DFT results

Q: What does LDA give for layered hexagonal (held flat) AlN with Ca on 16.7% of the cation sites and Ti on 16.7% of the cation sites (clamped to the wurtzite phase's (0001) plane at -3% biaxial strain, one quasi-random Al32Ca8Ti8N48 cell) (remark: the same calculation in HSE06 missed its lab check)?
A: The calculated band-gap energy (counting any defect levels) is 0.73 eV.

Q: What does DD-PBE0 on r2SCAN+rVV10 geometries give for perovskite BaZrO$_3$ with 2 Ta substituting for Zr and 1 Ba vacancy per 8 formula units (lowest in energy of the arrangements tried, relaxed to σ$_{ij}$ = 0, R$\bar{3}$m space group) (remark: not checked against measurements)?
A: The calculated band-gap energy is 4.81 eV.

Task: estimate the r2SCAN result for layered hexagonal (held flat) GaN with Ca on 16.7% of the cation sites and Zr on 16.7% of the cation sites (clamped to the wurtzite phase's (0001) plane at 0% biaxial strain, one quasi-random Ga32Ca8Zr8N48 cell) (remark: the same calculation in HSE06 missed its lab check).
Answer: calculated band-gap energy (counting any defect levels) 1.99 eV

Q: What does r2SCAN+rVV10 give for ZrO$_2$ in the tetragonal P42/nmc structure with Y replacing 12.5% of the cations, charge-balanced by vacancies on 3.12% of the O sites (lattice-matched to the polar phase's (001) plane under 0% biaxial strain, own minimum-energy orientation, cation disorder from a single Zr$_{28}$Y$_4$O$_{62}$ SQS) (remark: not checked against measurements; the tetragonal cell is distorted, and is tetragonal only on average)?
A: The calculated band-gap energy (counting any defect levels) is 4.38 eV.

Task: estimate the HSE06 on r2SCAN+rVV10 geometries result for layered hexagonal (held flat) GaN with Zn on 8.33% of the cation sites and Zr on 8.33% of the cation sites (clamped to the wurtzite phase's (0001) plane at -2% biaxial strain, one quasi-random Ga40Zn4Zr4N48 cell) (remark: this method missed its lab check).
Answer: calculated band-gap energy (counting any defect levels) 2.84 eV

Task: estimate the HSE06 on r2SCAN+rVV10 geometries result for zinc blende Al0.75Sc0.25N with Ti on 8.33% of the cation sites and C on 8.33% of the anion sites (stress-free, one quasi-random Al32Sc12Ti4C4N44 cell) (remark: this method missed its lab check).
Answer: calculated band-gap energy (counting any defect levels) 3.10 eV

Q: What does HSE06 on r2SCAN+rVV10 geometries give for Zn and Sn co-doped wurtzite GaN (16.7% and 16.7% of cation sites, respectively) (stress-free, single Ga$_{32}$Zn$_8$Sn$_8$N$_{48}$ special quasirandom structure, lowest-barrier path found without constraints for polarization reversal in 48 formula units)?
A: The calculated band-gap energy (at the transition state) is 1.48 eV.

Q: What does LDA give for zb-AlN:Ca,Sn with Ca on 16.7% and Sn on 16.7% of cation sites (fully relaxed, single Al$_{32}$Ca$_8$Sn$_8$N$_{48}$ SQS) (remark: the same calculation in HSE06 missed its lab check)?
A: The calculated band-gap energy (counting any defect levels) is 1.24 eV.